crystal  system  theory  remark  energetically favored charge state with E_F at the VBM of silicon [e]  equilibrium charge state at E_F = E_C in Si [e]
interstitial H near the Si(111)/SiO2 interface  5.2 Å into the amorphous SiO2 from interface 1, bonded to 1 H at charge +1, bonded to 1 H at charge -1  r2SCAN meta-GGA  one site in one model; shallow levels aren't counted; its rebonding leaves an atom further out short of a bond; the defect moves or rebonds away from this site  0.00  -1
interstitial N near the Si(001)/Si4O5N2 interface  1.5 Å into the Si from interface 2, bonded to 3 Si at charge +1, bonded to 2 Si at charge -1  r2SCAN meta-GGA  one site in one model; shallow levels aren't counted; includes a wider rearrangement of the stack; its rebonding leaves an atom further out short of a bond; the defect moves or rebonds away from this site  1  -1